Computed values

Compound; Symmetry; Case; Functional; Remark; Uniaxial tensile stress (negative in compression) [GPa]
Rh3Zn2Sb; P-3m1; -2.4% uniaxial strain along [11-20]; DFT-PBEsol; doubtful: the k-mesh, or the interpolation on it, may be too coarse; -0.211
InBi; P4/nmm; -1% uniaxial deformation along [110]; r²SCAN-L; -; -0.334